First-principles data

r2SCAN gives the (221) face of molybdenum platinum nitride Mo3PtN in Pm-3m an E_surf of 2.39 J/m².
r2SCAN gives the (131) face of tantalum nickel boride TaNiB2 in Cmcm an E_surf of 2.63 J/m².
r2SCAN predicts that the Heusler LiNi2Ge (110) surface in Fm-3m has an E_surf of 1.19 J/m².
r2SCAN gives the (010) face of iron cobalt germanide Fe5CoGe6 in P2/m an E_surf of 1.14 J/m².
r2SCAN gives the (10-12) surface of YNi3B2 in P6/mmm (no spin) an E_surf of 1.79 J/m².
r2SCAN predicts that the (001) surface of Ta3WNi2 in Fmm2 (no spin) has an E_surf of 3.08 J/m².
r2SCAN gives the (331) face of cobalt copper beryllium silicide CoCuBeSi in F-43m an E_surf of 1.54 J/m².
r²SCAN+rVV10 gives the (100) face of palladium tin telluride PdSn4Te4 in P-43m an E_surf of 0.28 J/m².